When Bi2Te3-type In₂Te₃ is calculated with r2SCAN+rVV10, the barrier height for layer gliding is 4.61 meV Å⁻² and the sliding barrier ΔE_slide (larger value if there are two inequivalent gaps) is 4.61 meV Å⁻².